## Na$_3$YO$_3$ (Pm$\bar{3}$m, no. 221)
r2SCAN0 results
computed energy band gap: 4.11 eV

## BaCaMg (I4mm, no. 107), +1% (110) biaxial strain
r2SCAN results
frequency of the lowest Γ-point optical mode (negative values denote imaginary frequencies): 84.40 cm^-1

## Ba2LaTaO6 (R-3)
PBEsol results
frequency of the lowest Γ-point optical mode (negative values denote imaginary frequencies): 31.58 cm^-1

## half-Heusler YPdSb
TPSS results
formation energy per atom: -1.10 eV atom⁻¹